Crystal	Space group	System	Theory	Distance from F to C (the nearest C) [Å]	Distance from F to Si (the nearest Si) [Å]	Distance from F to C (the 2nd nearest C) [Å]	Distance from F to Si (the 2nd to 3rd nearest Si) [Å]
4H-SiC	P63mc	interstitial F, 4H polytype, charge +1	PBEsol	1.49	1.71	2.28	2.41